Computed values

PET-OMat-S (machine-learned potential) run on monoclinic In5Al3Pd2Ce (No. 8), -1.5% (100) biaxial strain finished: volume = 21.4 Å³/atom
r2SCAN+rVV10 run on rhombohedral AuYSTe (No. 166) finished: volume = 26.6 Å³/atom
PET-OMat-S (machine-learned potential) run on tetragonal Ni2VZrSi4 (No. 99) finished: volume = 13.8 Å³/atom
optB88-vdW run on cubic YGe (No. 216) finished: volume = 34.4 Å³/atom
r2SCAN meta-GGA run on SrPbH2O2ClBr (P3m1), +0.8% uniaxial strain along [11-20] finished: volume = 19.5 Å³/atom
GAM run on orthorhombic Ga2BN3 (No. 44) finished: volume = 9.8 Å³/atom
GGA-PBEsol run on Rh7Ag (Fm-3m), +2.4% biaxial strain in the (001) plane finished: volume = 14.2 Å³/atom
PET-OMat-S (machine-learned potential) run on tetragonal Ga7CdBa2 (No. 115) finished: volume = 24.0 Å³/atom